* Si0.5Ge0.5(100)-(2×1), with one H on each dimer atom, then modified (added HF: 2.4 per nm²), recoil ejection of GeH2 from the surface, kick along the outward normal to the group GeH2 as a whole, which has 1 Ge-Si and 1 Ge-Ge bonds to the surface and whose Ge lies 2.98 Å below the highest atom, 1.22 nm² cell at 0 K, one trajectory after a recoil of 5.64 eV: r2SCAN molecular dynamics restoring force on the GeH2 group at t = 323.8 fs 0.08 eV/Å